Simulation summary

HSE06 run on Li2CuPS4 [I-42m] finished: calculated smallest direct gap = 2.934 eV, median energy of the optical transitions = 7.147 eV
HSE06 run on cesium uranium sulfide (Cs2US4) [I4/mmm] finished: calculated smallest direct gap = 1.515 eV, hole mass (harmonic mean over directions) = 0.482 m_e, shear modulus (Hill average) = 12.44 GPa, Young's modulus (Hill average) = 32.06 GPa, elastic constant C11 = 85.34 GPa, elastic constant C12 = 10.89 GPa
HSE06 run on Sr4ZnCdSi4O2S12 [P-4], +1% [100] uniaxial strain finished: calculated smallest direct gap = 4.479 eV, hole mass (harmonic mean over directions) = 1.331 m_e, energy relative to the unstrained cell = 0.462 meV/atom, uniaxial stress, positive in tension = 0.640 GPa
PBE0 run on potassium ytterbium diselenide (KYbSe2) [P63/mmc] (remark: 4f levels left out) finished: calculated smallest direct gap = 4.415 eV
TPSS run on scandium indium nitride (ScInN2) [R-3m] finished: calculated smallest direct gap = 2.369 eV
HSE06 run on Zn5Se4Te [P3m1] finished: calculated smallest direct gap = 1.497 eV
GW (G0W0@PBEsol) run on Ta3NbO10 [P1], +3% uniaxial strain along [100] finished: calculated smallest direct gap = 4.539 eV
HSE06 run on InGaPAs [Pmm2] finished: calculated smallest direct gap = 1.132 eV